r²SCAN+rVV10 run on Hf(0001) on HfO2(101) (tetragonal zirconia structure) (remark: this method failed a lab check: a work of adhesion's change between two substrates) finished: interfacial work of separation = 2.28 J m-2, metal–substrate work of adhesion Wa (not exceeding 2σ_metal) = 2.28 J m-2, Young's contact angle = 86.9 deg
a dielectric-dependent hybrid + spin-orbit coupling run on Sr0.5Pb0.5Ti0.25Ge0.75O3/SrHf0.25Ti0.75O3 interface, coherently strained to (001)-oriented SrHf0.25Ti0.75O3 (remark: this method failed a lab check: barrier for electrons) finished: conduction band offset Ec(second layer) − Ec(first layer) = -0.0747 eV